Compound & Functional & Remark & Result \\
\hline
Pm-3m CoAl(111) on R-3m KSmS2(0001), fit 4 & r2SCAN+rVV10 with HSE06 band edges & this method failed a lab check: a barrier's change between two metals on one substrate; 4f levels left out & electron barrier 2.77 eV; hole barrier 0.318 eV \\
monoclinic indium tantalate (010) with a cubic potassium chloride (100) overlayer & r2SCAN+rVV10 with HSE06 band edges & - & valence offset (film less substrate) -0.633 eV; conduction offset (film less substrate) 0.601 eV \\
R-3m MgAl2Se4(0001) on P63/mmc WSe2(0001) & r2SCAN+rVV10 with HSE06 band edges & - & valence offset (film less substrate) -0.253 eV; conduction offset (film less substrate) 0.290 eV \\
tetragonal tin(110)/rhombohedral bismuth(0001), lattice match 3 & r2SCAN+rVV10 & - & work of separation 0.563 J/m²; shortest distance across 3.07 Å; contact potential 0.406 eV \\
cubic NbRuSb(100)/cubic calcium selenide (100), lattice match 2 & r2SCAN+rVV10 & - & work of separation 1.53 J/m²; shortest distance across 2.68 Å; interface dipole 1.23 eV \\
cubic SiGe(110) with a tetragonal lanthanum copper oxysulfide (102) overlayer & r2SCAN+rVV10 with HSE06 band edges & - & valence offset (film less substrate) -0.774 eV; conduction offset (film less substrate) 1.07 eV \\
hexagonal beryllium oxide (11-20)/trigonal silica(01-11) & r2SCAN+rVV10 & - & work of separation 0.907 J/m²; shortest distance across 1.48 Å; interface dipole -0.967 eV \\
marcasite-type nickel diantimonide (010)/CsCl-type SmRh(100) & r2SCAN+rVV10 & - & work of separation 2.96 J/m²; shortest distance across 2.55 Å; contact potential 0.544 eV \\